Simulation summary

HfO2/SiO2 on Si(001), O atom (bonded to 1 Si at 1.61 Å and 1 Hf at 1.89 Å with an angle of 133°; 1.8 Å into the amorphous HfO2 from the SiO2/HfO2 interface nearest the channel's lower face) in a stack | HSE06 ΔSCF (remark: atoms' shifts narrowly missed their lab check; one small model of the interface; includes this model's interface dipole) | O 1s XPS chemical shift referenced to the mean line in the interior of the amorphous SiO2 above the channel -0.70 eV
cubic gallium phosphide (F-43m), silicon on a gallium site at an antiphase domain boundary lying on (110), after in-plane rigid-body translation from the ideal configuration, in the +1 charge state | r2SCAN (VASP) | Bader charge of Si at the site nearest the fault plane 1.2 e | minimum Si–P separation for the site nearest the fault plane 2.274 Å | off-site shift Δr(Si) at the site closest to the fault 0.04 Å | Q_Bader(Si), far from the fault 1.8 e | shortest nearest-neighbour distance d(Si–P) at a site remote from the fault 2.276 Å | off-center displacement of Si far from the fault 0.01 Å
orthorhombic dinickel silicide (Pnma), off-center F on the Ni site, 4c Ni position, closest atom Si at 2.32 Å | RPBE (remark: not checked against measurements) | formation energy relative to the most stable F site in the extreme Ni-rich limit, where a native defect has zero formation energy 0.87 eV | formation energy relative to the most stable F site in the extreme Si-rich limit, where a native defect has zero formation energy 0.18 eV | ΔEf relative to the most stable F site (midpoint chemical potentials) 0.18 eV
AlN (P63mc), N vacancy at the threading mixed (a+c) dislocation, Burgers vector 1/3⟨11-23⟩, line along [0001], glide plane (1-100), lowest core structure found, one defect per 10.0 Å of line | r2SCAN meta-GGA (remark: this method missed its lab check in Si; may not be converged with the cell's size) | defect–dislocation interaction energy at defect charge q = +1, with attraction counted as positive 2.70 eV | defect–dislocation interaction energy at defect charge q = +3, with attraction counted as positive 5.01 eV | defect–dislocation interaction energy at defect charge q = +2, with attraction counted as positive 3.82 eV | defect–dislocation interaction energy at defect charge q = 0, with attraction counted as positive 3.13 eV | defect–dislocation interaction energy at defect charge q = -1, with attraction counted as positive 4.62 eV | defect–dislocation interaction energy at defect charge q = -2, with attraction counted as positive 5.93 eV